First-principles data

crystal & symmetry & theory & remark & electron band mass [m₀] \\
\hline
CsRb2LuI6 & R3 & DFT-PBEsol & doubtful & 2.13 \\